Simulation summary

When CH₃CH₂CH₂/Mo(110) is calculated with optB88-vdW//rev-vdW-DF2 (remark: the same calculation in rev-vdW-DF2 missed its lab check), the formation energy with CH₄(g) and H₂(g) as reference states is 0.97 eV.

When an H atom (neighbours In at 1.82 Å (which has 4 O), In at 1.96 Å (5 O); nearest O at 2.52 and 2.53 Å) at interstitial H (charge -1; as H on metal; nearest metals In at 1.8 Å, In at 2.0 Å, Ga at 2.7 Å, Zn at 2.7 Å and Zn at 3.0 Å) in InGaZnO₄ in the amorphous state is calculated with r2SCAN (remark: such values missed their lab check, which had only other elements; a learned potential made the glass; usually not the lowest form at this charge; includes a lasting rearrangement of the glass), the ²H quadrupole coupling C_Q (eQV_zz/h) is 0.060 MHz and the electric field gradient asymmetry parameter is 0.25.